Q: What does HSE give for the Va_O–Si_In pair in bixbyite In2O3 (space group Ia-3) (most stable configuration of each charge state) (remark: not checked against measurements)?
A: The lowest eigenvalue of the elastic dipole tensor in charge state +3, with the Fermi level at the VBM (positive for lattice expansion) is -11.7 eV, the P2 (principal elastic dipole components ordered P1 ≤ P2 ≤ P3, positive = expansive), q = +3, EF = E_VBM is -1.2 eV and the highest principal component of the elastic dipole tensor, P_max (charge state +3, Fermi level at the valence band maximum, positive for expansion of the host) is 3.2 eV.

Task: estimate the rev-vdW-DF2 result for a pseudomorphic Ru film on Ta(110) (remark: the same calculation in r2SCAN+rVV10 missed its lab check on wetting).
Answer: film growth energy per atom for ML 1 with unstrained bulk metal as the reference (negative sign = wetting) -0.14 eV, ΔE per atom for adding monolayer 2 from unstrained bulk metal 0.83 eV, ΔE per atom for adding monolayer 3 from unstrained bulk metal 0.39 eV, surface energy change Δγ at 1 ML, with the film metal referenced to its bulk -0.28 J/m2, per-atom atomization energy of the first adsorbed monolayer, to free atoms and the bare substrate 7.30 eV and subsurface burial energy of the first monolayer, per atom (negative if burial is favored) -0.02 eV